{"compound": "Pd adatom on a freestanding 2H-MoSe2 monolayer", "method": "r2SCAN+rVV10", "remark": "such values missed their lab check", "transition level above valence band (+1/0) [eV]": -0.25, "transition level below conduction band (+1/0) [eV]": 1.82, "transition level relative to the vacuum level (+1/0) [eV]": -5.83}
{"compound": "ZrO2", "space_group": "Pca21", "system": "interstitial Zn", "method": "G₀W₀@r2SCAN + r2SCAN relaxation energies", "remark": "a lower state may be missing; the host's gap may be too narrow; not converged with the cell's size; not checked against measurements", "transition level above valence band (+2/0) [eV]": 4.27}
{"compound": "diamond cubic Si", "space_group": "Fd-3m", "system": "interstitial C next to interstitial H, net spin 1 μB at charge 0 and 0 μB at charge -1", "method": "r²SCAN", "remark": "one charge would lose its carrier to a band; this method missed its lab check", "transition level above valence band (0/-1) [eV]": 0.81, "transition level below conduction band (0/-1) [eV]": -0.04}
{"compound": "BN", "space_group": "F-43m", "system": "interstitial N, in its lowest form at each charge", "method": "r²SCAN", "remark": "not checked against measurements", "transition level above valence band (0/-1) [eV]": 2.81, "pressure coefficient of the transition level's height above the valence band (0/-1) [meV/GPa]": 6, "pressure coefficient of the transition level's depth below the conduction band (0/-1) [meV/GPa]": -3}
{"compound": "monoclinic indium gallium zinc oxide", "space_group": "P2/m", "system": "pair made of N replacing O and an In vacancy, with its cations ordered, in its lowest form at each charge", "method": "r²SCAN", "remark": "its two charges lie on unlike sites or axes; not checked against measurements", "transition level above valence band (+1/0) [eV]": 1.23, "pressure coefficient of the transition level's height above the valence band (+1/0) [meV/GPa]": 2, "pressure coefficient of the transition level's depth below the conduction band (+1/0) [meV/GPa]": 17}
{"compound": "paratellurite (tellurium(IV) oxide)", "system": "interstitial Zn", "method": "HSE06", "remark": "a lower state may be missing; the host's gap may be too narrow; this method missed its lab check", "transition level above valence band (+2/0) [eV]": 2.57, "transition level below conduction band (+2/0) [eV]": 1.64}
{"compound": "HfZrO4", "space_group": "P-1", "system": "In on Zr's site, an ordered alloy", "method": "HSE06", "remark": "the host's gap may be too narrow; not checked against measurements", "transition level above valence band (+2/+1) [eV]": 0.59, "transition level below conduction band (+2/+1) [eV]": 4.86, "transition level above valence band (+1/-1) [eV]": 0.92, "transition level below conduction band (+1/-1) [eV]": 4.53}
{"compound": "zinc-blende SiGe", "space_group": "F-43m", "system": "Tc on Si's site, an ordered alloy, net spin 1 μB at charge 0 and 0 μB at charge -1", "method": "DD-r2SCAN", "transition level above valence band (0/-1) [eV]": 0.42, "transition level below conduction band (0/-1) [eV]": 0.68}